Computed values

PdNi2 (Fmmm) / PBEsol / net magnetic moment μ: 0.53 μB/atom
Ta2Ti4CN2 (C2) / HSE12s / theoretical bandgap: 0.00 eV